| Formula | Symmetry | System | experiment | Theory | Remark | Result |
|---|---|---|---|---|---|---|
| wurtzite ZnTe | P63mc, #186 | - | ZnTe (F-43m): shear modulus 23.5 GPa, Young's modulus 61.1 GPa | r2SCAN | - | modulus of rigidity (G) 25 GPa; E-modulus 64 GPa |
| CoTc3Ge4 | R3, #146 | - | - | r2SCAN | - | largest atomic magnetic moment 0.95 Bohr magnetons; magnetisation μ_0M 0.00 T; magnitude of the spin polarisation P at the Fermi energy 0.00 %; energy advantage of parallel spin alignment over the best alternative arrangement -13 meV per magnetic atom |
| Ti4HfN5 | R-3m, #166 | - | - | r2SCAN | - | volumetric mass density 7.36 g/cm3; formation energy with respect to competing phases 29 meV atom⁻¹; cohesion energy 6.81 eV atom⁻¹; density of states at the Fermi energy 0.41 per eV per atom |
| CaSrS2 | P4/mmm, #123 | - | - | r2SCAN+rVV10 | - | computed minimum direct energy gap 2.78 eV |
| Ta8Na3N12 | P-31m, #162 | - | - | r2SCAN | - | bulk modulus B_0 195 GPa |
| PaB2C | R-3m, #166 | - | - | r2SCAN | - | largest atomic magnetic moment 0.47 Bohr magnetons; magnetisation μ_0M 0.00 T; magnitude of the spin polarisation P at the Fermi energy 0.00 %; energy advantage of parallel spin alignment over the best alternative arrangement -5 meV per magnetic atom |
| Th2Rh2O7 | Fd-3m, #227 | - | - | the study of doping limits (r2SCAN, against HSE06's band edges) | - | E_F − E_V at the p-type doping limit -0.15 eV; n-type Fermi-level limit below E_C 1.94 eV |
| La4KSiTe4 | R-3m, #166 | - | - | r2SCAN | - | computed VBM–CBM gap 0.00 eV |
| Sc4Au3AgO8 | R-3m, #166 | - | - | PBEsol | - | static dielectric constant for point-charge screening 14.6 |
| Sc4Ge2AsSe | R-3m, #166 | without spin polarization | - | r2SCAN | - | E_f -1.26 eV atom⁻¹ |
| WZnN2 | R3m, #160 | - | - | r2SCAN | - | formation energy of the most stable exchange antisite pair 6.16 eV |
| VO5As | P4/n, #85 | point defect Va_O^0, O-rich conditions | - | r2SCAN | - | E_form 2.07 eV |
| HfY2O5 | Cmcm, #63 | - | - | HSE06 | - | computed minimum direct energy gap 5.94 eV |
| VSr3O4N | P21/c, #14 | - | - | r2SCAN | - | net magnetization 0.00 μ_B/atom |
| NaScTi2Se2S4 | C2/m | - | - | r2SCAN | - | net magnetization 0.00 μ_B/atom |
| AlCaBO4 | Pnma, #62 | (112) facet | - | r2SCAN | may be polar | γ_surf 1.44 J/m^2 |
| Li6TlLa3Te8 | P-3m1 | - | - | r2SCAN+rVV10 | - | mean atomic volume 30.6 Å³ per atom |
| AlTi4C3 | P63/mmc, #194 | - | - | r2SCAN | - | formation energy of the most stable exchange antisite pair 2.92 eV |
| AlLu3C3 | Pnma, #62 | - | - | r2SCAN | - | mean atomic volume 14.4 Å³ per atom |
| CuAlPO4F | P-1, #2 | - | - | HSE06 | - | computed VBM–CBM gap 4.16 eV |
| Zr2ScAgTe6 | P-31m, #162 | (0001) facet | - | the study of adsorption in HSE06 (starting from r2SCAN's structures) | at this coverage | HSE06 adsorption energy of H 1.13 eV; HSE06-calculated ΔE_H* − ΔE_CO* 1.70 eV |
| Al3IrTa2 | Pm, #6 | - | - | r2SCAN | - | spin polarization P of the electric current (P < 0 for minority spin) 0.00 %; ħω_p (minimum over directions) 1.31 eV; largest principal value of the plasma frequency tensor 1.62 eV; ρλ product 39.7 10⁻¹⁶ Ω m²; best-axis ρλ product 33.5 10⁻¹⁶ Ω m²; ρλ figure of merit along the least favorable axis 49.2 10⁻¹⁶ Ω m² |
| GaZr3N | Cmcm, #63 | point defect He_i | - | r2SCAN | in a cell of 20 atoms | E_b of one added He atom -2.57 eV; ΔV on adding one He atom 4.2 Å³ |
| TiMnSr2O6 | Fm-3m, #225 | - | - | r2SCAN+rVV10 | - | magnetisation μ_0M 0.00 T |